{"formula": "Ruddlesden-Popper phase Sr₅Sn₄O₁₃", "case": "at equilibrium lattice parameters", "xc": "DFT-LDA", "remark": "not checked against measurements", "energy referenced to 4 perovskite SrSnO₃ + 1 NaCl-type SrO [meV per formula unit]": -94.9}